Calculated properties

Σ67 (776)[1-10] symmetric tilt grain boundary in bcc Ta / RPBE (remark: not checked against measurements; may depend on the cell's size) / work of separation 3.79 J/m²
single-layer MoS2 with 11.5 adsorbed Cl atoms per nm², surface unit cell of 1.40 nm² / r2SCAN+rVV10 (remark: a rebuilt layer, which a real surface needn't reach) / mean Bader charge before the modification (lifted surface S bonded to 1 Cl of the added atoms) -0.66 e / mean Bader charge after the modification (lifted surface S bonded to 1 Cl of the added atoms) 0.33 e
the aqueous equilibrium [Au(H2O)2]⁺ + S2O3²⁻ ⇌ [Au(S2O3)(H2O)]⁻ + H2O, ligand, in any protonation state: thiosulfate / r2SCAN-D4/SMD//B3LYP-D4 with no outer waters (remark: the same calculation in ωB97M-V/SMD missed its lab check; the method's mean absolute error on like measurements is 8.8 log units) / log10 of the binding constant at 25 °C 29.4
amorphous Si3N4 with 4.3 F and 4.3 NH per nm², band of the Si-F stretch of F bonded to Si (mixed with the Si-N stretch of NH bonded to two Si; motion of the slab's own bonds; the higher in wavenumber of 2 such; 2 modes per cell), 1.2 nm² supercell / PBEsol (remark: one small patch, and a learned potential made the glass) / mean length of the stretching bonds 1.597 Å
Y2O3(111) (bixbyite, Ia-3, fluorinated surface, 3.1 F/nm²), reaction Y* + 3 F* + SiCl4(g) → Y vacancy + YF2Cl(g) + SiFCl3(g) at a top Y atom (originally bonded to 3 O and 3 F), surface unit cell of 1.94 nm² / RPBE//r2SCAN+rVV10 (remark: r2SCAN+rVV10 missed its lab check on which materials etch) / overall reaction energy per atom removed 5.68 eV
zinc blende AlN with In on 16.7% of the cation sites, stress-free, one quasi-random Al40In8N48 cell / HSE06 on r2SCAN+rVV10 geometries (remark: not checked against measurements) / highest filled level relative to the wurtzite phase's (aligned at the anions) -0.51 eV / lowest empty level relative to the wurtzite phase's (aligned at the anions) -0.07 eV
amorphous phase of In-Ga-Zn-O with 2:3:1 cation stoichiometry, Ga atom (neighbours O at 1.81, 1.86 and 1.88 Å; H at 1.60 Å; nearest metal Zn at 3.06 Å; 1.6 Å from the defect) at an O vacancy holding one H (charge +1; as H on metal; the missing O was bonded to 2 In, 1 Ga and 1 Zn; nearest metals Ga at 1.8 Å, In at 2.1 Å, Zn at 2.5 Å, In at 2.5 Å and In at 3.6 Å) / LAK on r2SCAN geometries (remark: such values missed their lab check; a learned potential made the glass) / quadrupole coupling C_Q of ⁷¹Ga -13.7 MHz / field-gradient asymmetry η 0.86
an isolated pair of neutral Ar and K atoms, lowest electronic state found, head-on collision, by centre-of-mass energy / scalar-relativistic Hartree-Fock (remark: not checked against measurements) / distance of closest approach (at 1000 eV) 0.4632 Å / distance of closest approach (at 3000 eV) 0.2992 Å
Ca + Xe system (two neutral atoms in free space), lowest electronic state found, classical scattering, repulsive part of the potential, Xe projectile on a stationary Ca target, lab-frame energy / scalar-relativistic r2SCAN (remark: not checked against measurements) / nuclear stopping cross section (at 428 eV) 810 eV Å² / nuclear stopping cross section (at 1283 eV) 1400 eV Å² / nuclear stopping cross section (at 4276 eV) 2270 eV Å² / nuclear stopping cross section (at 12828 eV) 3370 eV Å²
the gas-phase dissociative electron attachment e⁻ + AlCpCl2 → AlCl2 + Cp⁻ / B2GP-PLYP-D3(BJ)//ωB97X-D3(BJ) (remark: not checked against measurements) / thermochemical threshold energy at 0 K 1.57 eV
interstitial hydrogen near the SiO2-on-Si0.75Ge0.25(001) interface, Si0.75Ge0.25 strained to Si, 0.4 Å into the amorphous SiO2 from interface 1, bonded to 1 Si at charge +1, bonded to 1 Si at charge -1, Fermi level at the VBM of Si0.75Ge0.25, against H2 molecules / HSE06 (remark: one site in one model; includes a wider rearrangement of the stack; not checked against measurements) / formation energy (charge -1) 1.28 eV
GaN(0001), with three F for every four top Ga atoms, surface F atom (bonded to 2 Ga; 0.5 Å below the surface's top heavy atom; one of 6 alike) / r2SCAN ΔSCF on r2SCAN+rVV10 geometries (remark: its lab check passed, but had no case like this; the slab has an unscreened polarization field) / core-level F 1s binding energy (from the vacuum level, calibrated to one measured line) 691.31 eV
reduced-density amorphous InGaZnO4 (ρ = 5.24 g cm⁻³), In atom (bonded to 5 O and 1 H; to 5 O without the defect; 1.96 Å from the defect) at interstitial H (charge -1; as H on metal; nearest metals Ga at 1.6 Å, In at 2.0 Å, Ga at 2.9 Å, Ga at 3.1 Å and Ga at 3.1 Å) / LAK on r2SCAN geometries (remark: such values missed their lab check, which had only other elements; a learned potential made the glass; usually not the lowest form at this charge; the sign means little, as η is near 1) / quadrupole coupling C_Q of ¹¹⁵In 107 MHz
5-atom Rh nucleus on a Cu(100) substrate, non-reacted adsorption configuration / r2SCAN+rVV10 (remark: this method missed its lab check; the program warned about an electronic state) / energy of the heaped or upright form less the flat-lying form 0.54 eV
B2 ScPd / r2SCAN + Boltzmann transport (remark: this method missed its lab check) / electron mean free path at 295 K, as ρλ over the phonon-limited resistivity 7.65 nm / current-weighted electron mean free path at 295 K 8.04 nm
CH2CHCHCH2O adsorbed on Ir(211) / optB88-vdW//rev-vdW-DF2 (remark: the same calculation in rev-vdW-DF2 missed its lab check) / formation energy (against CH4(g), H2O(g) and H2(g)) 1.98 eV
amorphous TiO2 surface bearing 4.1 OH groups per nm², reaction O-H* + RuCpEt(CO)2 → O-Ru(C5H5)(CO)2* + C2H6 (RuCpEt(CO)2 = dicarbonyl(cyclopentadienyl)(ethyl)ruthenium), 1.46 nm² surface unit cell / rev-vdW-DF2//r2SCAN+rVV10 (remark: r2SCAN+rVV10 missed its lab check on barriers; one patch of a glass that a learned potential made) / activation barrier (from the adsorbed state) 1.03 eV / transition-state energy (relative to the separated reactants) 0.21 eV
substrate-free Hf0.5Zr0.5O2 film 4 cation layers thick, cut parallel to the (101) plane of the tetragonal P42/nmc crystal, indices based on a 3.6 × 3.6 × 5.2 Å unit cell, layered Hf/Zr ordering, bare surfaces / one-shot HSE06 on r2SCAN+rVV10 orbitals and geometries (remark: not checked against measurements; the k-mesh can miss a band edge) / electron affinity (from the bulk band edge, face with the higher vacuum level) 2.33 eV / electron affinity (from the bulk band edge, face with the lower vacuum level) 2.30 eV
the gas-phase reaction Al(C2H5)2(MeCp) → Al(C2H5)(MeCp)(CH2) + CH3 / r2SCAN-D4//PBE0-D3(BJ) (remark: not checked against measurements) / reaction enthalpy at 298 K 310.2 kJ/mol
reaction of adsorbed Al(CH3)2 with adsorbed RhCl(CO)2 to form adsorbed Al(CH3)2Cl and Rh(CO)2 on Rh(111) / RPBE//rev-vdW-DF2 (remark: this method puts whole depositions too far uphill) / reaction energy (each species adsorbed separately) 0.13 eV
amorphous HfO2 with 6.7 OH per nm², after adsorbing 3.3 HF per nm², 1.20 nm² cell / r2SCAN+rVV10 (remark: a rebuilt layer, which a real surface needn't reach; one patch of a glass that a learned potential made) / mean Bader charge (added H bonded to 1 O) 0.63 e / mean H-O bond length (added H bonded to 1 O) 0.975 Å
the reactant complex of the gas-phase protolysis Al(N(CH3)2)3 + CH3OH → Al(N(CH3)2)2(CH3O) + HN(CH3)2, singlet / ωB97X-D3(BJ) / H-N distance (bond that the reaction forms) 2.60 Å / H-N Mayer bond order (bond that the reaction forms) 0.00
an α-In2Se3-type monolayer of In2S3, at +1% biaxial strain, uniform polarization reversal at fixed lattice, at the transition state / r2SCAN+rVV10 (remark: not checked against measurements) / shortest In-S distance (In with 4 neighbors) 2.41 Å / longest In-S distance (In with 4 neighbors) 2.54 Å / shortest In-S distance (In with 6 neighbors) 2.52 Å / longest In-S distance (In with 6 neighbors) 3.00 Å
first intermediate in the aqueous cleavage of the Ge-O bond of GeF3-OGe(OH)3 (a cluster model of GeO2) by H2O2 (keeping its O-O bond), 3 further explicit waters, etchant at 1 mol/L, associative path; at this point: adduct / ωB97M-V/SMD//B3LYP-D4 / Ge-O Wiberg bond order (bond to the leaving group) 0.77 / intrinsic atomic orbital charge on the central Ge 1.90 e / intrinsic atomic orbital charge on the leaving O -0.93 e
the sublimation Ga2(C6H9F3NO)2(Me)4(s) → Ga2(C6H9F3NO)2(Me)4(g) (C6H9F3NO has SMILES CC(C)(C)N=C([O-])C(F)(F)F), molecular crystal, space group P21/c, 2 formula units per primitive cell, hypothetical packing copied from the Al analogue, an ordered model of a disordered crystal / PBE0-D4//rev-vdW-DF2 (remark: the same calculation in rev-vdW-DF2 missed its lab check on differences between like compounds) / static sublimation energy (no vibrations) 106.4 kJ/mol / sublimation enthalpy at 298 K (estimated as the static energy minus 2RT) 101.4 kJ/mol / D4 dispersion part of the static sublimation energy 128.0 kJ/mol
reaction of [Cd(H2O)7]²⁺ with C5H7O2⁻ in water to give [Cd(C5H7O2)(H2O)5]⁺ and 2 H2O, ligand, in any protonation state: acetylacetonate / PBE0-D3(BJ)/SMD//B3LYP-D4 with no outer waters (remark: the same calculation in ωB97M-V/SMD missed its lab check; the method's mean absolute error on like measurements is 8.8 log units) / log10 of the binding constant at 25 °C 9.4
SiMe3F adsorbed on bare C54-TiSi2(001), adsorbed without dissociation, 0.64/nm² / rev-vdW-DF2 (remark: the thin slab distorts; the surface is metastable, as it has a lower form; at best metastable, as a reacted form is lower in r2SCAN+rVV10) / shortest bond from adsorbate F to surface Ti 2.15 Å
Ti substituting for Al at the Σ5 (310)[001] symmetric tilt grain boundary in CsCl-type RuAl, 3.55 solute atoms per nm² / r2SCAN (remark: the solute's site lies off the boundary plane) / shortest Ti-Ru distance 2.56 Å / shortest Ti-Al distance 2.84 Å / shortest Ti-Ti distance 2.98 Å / Bader charge of the Ti solute 1.48 e / expansion normal to the boundary, relative to the clean one 0.05 Å
amorphous phase of In-Ga-Zn-O with 2:1:1 cation stoichiometry, O atom (bonded to 2 In, 1 Ga and 1 Zn; 2.74 Å from the defect) at interstitial H (charge -1; as H on metal; nearest metals In at 1.8 Å, Zn at 1.9 Å, Zn at 1.9 Å, Zn at 2.3 Å and Ga at 3.2 Å) / r2SCAN (remark: such values missed their lab check; a learned potential made the glass; usually not the lowest form at this charge) / quadrupole coupling C_Q of ¹⁷O -2.25 MHz / field-gradient asymmetry η 0.79
O(2×2)/Ru(0001) surface with hcp-site O at 1/4 ML coverage, surface Ru atom (bonded to 9 Ru, and to Cl of the adsorbate; 1.2 Å below the adsorbate-free surface's top heavy atom; one of 3 alike) beside the adsorbed product of the step HfCl4 → HfCl3* + Cl*, at a coverage of 0.99/nm² / r2SCAN on r2SCAN+rVV10 geometries (remark: the product may have lower forms) / Bader charge of Ru (ground state) 0.12 e / Bader charge of Ru (with the core hole, counting its charge) -0.17 e / range of the initial-state Ru 3d5/2 shifts over the like atoms (highest less lowest) 0.14 eV
H-covered In0.5Ga0.5P(001)-2×2, reaction Al(CH3)3(g) + H* → Al(CH3)2* + CH4(g) (exchange with a surface group; the molecule's C atom bonds to the surface group's H atom, and the rest of the molecule stays on the surface) at a surface P atom, one H on each dimer, 1.28 nm² cell / transition-state theory on RPBE//r2SCAN+rVV10 (remark: not checked against measurements; one random arrangement of the alloy) / log10 of the rate of crossing the barrier in s⁻¹ (from the gas at 1 Torr, per free site, 400 °C) -3.7 / log10 of the rate of crossing the barrier in s⁻¹ (from the gas at 1 Torr, per free site, 550 °C) -2.9 / log10 of the rate of crossing the barrier in s⁻¹ (from the gas at 1 Torr, per free site, 700 °C) -2.3
zinc-blende gallium arsenide (F-43m, #216), O_As, defect charge +1, concentration 1e20 cm⁻³, carrier-phonon scattering not included / HSE06 (partly with r2SCAN force constants) + T-matrix and Boltzmann transport (remark: the same calculation in r2SCAN missed its lab check on dopants that give free carriers; the defect's scattering is probably a little low) / mean phonon-defect scattering rate from the force-constant change alone (0.5 THz) 0.070 ns⁻¹ / mean phonon-defect scattering rate from the force-constant change alone (1 THz) 1.7 ns⁻¹ / mean phonon-defect scattering rate from the force-constant change alone (1.5 THz) 21 ns⁻¹ / mean phonon-defect scattering rate from the force-constant change alone (2 THz) 52 ns⁻¹ / mean phonon-defect scattering rate from the force-constant change alone (3 THz) 76 ns⁻¹ / mean phonon-defect scattering rate from the force-constant change alone (4 THz) 48 ns⁻¹